{"compound": "Sr2Si2As3P", "space_group": "C2, monoclinic", "method": "GGA-PBEsol", "bulk modulus B [GPa]": 51}
{"compound": "orthorhombic Sb2Se3", "system": "-2% (100) biaxial strain", "method": "HSE06+D3", "longest Se bond length in the first coordination shell [Å]": 2.761, "strain perpendicular to the (100) plane [%]": 2.523}